Simulation summary

Q: What does DFT (r2SCAN) give for WSO6 (space group R-3) (remark: doubtful: it includes the strain energy of another functional's geometry)?
A: The energy of mixing from WO3 and SO3 in the R-3c structure is -76.54 meV/atom.

Q: What does DFT (PBEsol) give for a freestanding sheet of ordered InSe0.5S0.5 (remark: doubtful)?
A: The electron affinity is 4.32 eV.

Task: estimate the DFT (PBE) result for a neutral Ti interstitial in corundum-type Ti2O3 (space group R-3c) (40-atom cell) (remark: doubtful).
Answer: density of states within about 0.4 eV of the Fermi level 0.579 states/eV per atom

Task: estimate the DFT (r2SCAN) result for the (001) surface of monoclinic SnInAu (space group No. 12) (d_slab = 17.4 Å).
Answer: work function 4.12 eV

Q: What does PET-MAD-S 1.6+D3(BJ) (machine-learned potential) give for a sheet of Ga2TeSe (space group R3m) (1 layer)?
A: The energy of formation is -0.48 eV per atom.

Q: What does PET-OMAD-S (machine-learned potential) give for monoclinic SnHfW2S8 (space group No. 12)?
A: The bulk modulus is 38 GPa.

Task: estimate the DFT (PBE) result for the (100) surface of BaNiS2 (space group P4/nmm) (8.8 Å film).
Answer: surface energy 0.61 J/m²

Task: estimate the HSEsol result for the (100) surface of orthorhombic VTaO5 (space group No. 31) (d_slab = 5.6 Å).
Answer: computed band gap 2.98 eV

Task: estimate the PET-OMat-S (machine-learned potential) result for monoclinic SnCSi6 (space group No. 6).
Answer: energy of mixing from SnSi3 and CSi3 in the P3m1 structure 26.25 meV/atom

Q: What does DFT (r2SCAN) give for the (110) surface of tetragonal PtRuNb2 (space group No. 123) (d_slab = 4.0 Å) (remark: doubtful)?
A: The density of states within about 0.2 eV of the Fermi level is 0.977 states/eV per atom.

Q: What does DFT (PBE) give for orthorhombic SnSi4Ge3C2 (space group No. 44)?
A: The density of states within about 0.4 eV of the Fermi level is 0.157 states/eV per atom and the energy of mixing from SnSi4Ge5 and SnSi4C5 in the Imm2 structure is 269.2 meV/atom.

Q: What does DFT (PBEsol) give for HfTiSe4 (space group Pc)?
A: The computed band gap is 0.00 eV.

Task: estimate the DFT (r2SCAN) result for the neutral hydrogen interstitial in rhombohedral molybdenum diboride (24-site supercell).
Answer: density of states within about 0.4 eV of the Fermi level 0.255 states/eV per atom

Task: estimate the DFT (PBEsol) result for Zr6CoAl2 (space group P-62m).
Answer: density of states within about 0.4 eV of the Fermi level 1.039 states/eV per atom

Q: What does DFT (r2SCAN) give for tetragonal In3P2As (space group No. 139)?
A: The density of states within about 0.4 eV of the Fermi level is 0.461 states/eV per atom.

Task: estimate the DFT (PBE) result for tetragonal CdLi (space group No. 123).
Answer: density of states within about 0.4 eV of the Fermi level 0.322 states/eV per atom

Task: estimate the DFT (PBE) result for an iridium substitutional on nickel in rhombohedral NiCoSi4 (space group No. 166) (1 out of 4) (remark: doubtful: it includes the strain energy of another functional's geometry).
Answer: substitution energy -0.05 eV

Task: estimate the DFT (PBE) result for a neutral missing gallium atom in tetragonal GaLaBaO4 (space group No. 107) (35-site supercell).
Answer: mean outward shift of the defect site's first shell of neighbours 0.161 Å and largest shift of a host atom 0.390 Å

Task: estimate the DFT (PBE) result for a slab model of the (110) surface of CuPtHf2 (~9 Å thick, outermost Cu replaced by Zn).
Answer: density of states within about 0.2 eV of the Fermi level 0.969 states/eV per atom

Q: What does DFT (PBE) give for the (11-20) surface of rhombohedral CuAl (space group No. 166) (d_slab = 5.6 Å)?
A: The density of states within about 0.2 eV of the Fermi level is 0.409 states/eV per atom.

Task: estimate the DFT (PBE) result for the (100) surface of tetragonal Li2KPS4 (space group No. 121) (d_slab = 6.5 Å).
Answer: surface energy 0.21 J/m²

Q: What does DFT (r2SCAN) give for CuAu-ordered GaAs0.5P0.5?
A: The elastic Debye temperature is 391.6 K.

Task: estimate the DFT (PBEsol) result for rhombohedral NbTaLiNaO6 (space group No. 146).
Answer: volume 11.3 Å³ per atom

Task: estimate the DFT (r2SCAN) result for a neutral missing silicon atom (next to 4 Si) in cubic ordered Ge0.125Si0.875 (space group No. 215) (32-atom supercell, Ge-rich conditions) (remark: doubtful: it includes the strain energy of another functional's geometry).
Answer: defect formation energy 4.18 eV